Crystal	System	Functional	Shortest Fe-Fe internuclear distance in the cluster [angstrom]	d_min(Mo_surf) [angstrom]	Total Bader charge of the cluster [e]	net Hirshfeld spin moment of the cluster [μ_B]	Cluster–support adhesion energy, E_adh (gas-phase cluster fixed in the adsorbed geometry as reference, positive for binding) [eV]
adsorbed Fe cluster of size n = 6 on Mo(110)	lowest-energy 3D or upright configuration	r2SCAN+rVV10	2.29	2.41	-0.16	17.9	14.17